DFT results

r2SCAN+DMFT at 600 K with U = 2.5 eV, J = 0.1 eV and a fixed double counting predicts that D03-ordered triiron aluminide (u: 2.5, j: 0.1, double counting: fixed, bands: r2scan, kelvin: 600) (remark: with mostly assumed scattering) has a κe(600 K) from paramagnetic DMFT of 11.5 W/m-K.